r2SCAN gives a Zn atom (bonded to 4 O; 3.99 Å from the defect) at interstitial H (charge -1; as a hydroxyl; nearest metals Zn at 2.6 Å, In at 2.7 Å, In at 2.7 Å, Ga at 3.0 Å and Ga at 3.3 Å) in low-density amorphous InGaZnO4 (5.24 g/cm³) (remark: not checked against measurements; a learned potential made the glass; metals trap two of the electrons, and in HSE06 such forms are almost never as stable as charge +1; includes a lasting rearrangement of the glass; without the cell's charged background, about 0.2 eV higher per unit of positive charge; with the core hole its sign may differ) an initial-state Zn 1s binding-energy shift (relative to its element's mean in the defect-free film) of -0.42 eV and an initial-state Zn 1s binding-energy shift (relative to the same atom without the defect) of -0.57 eV.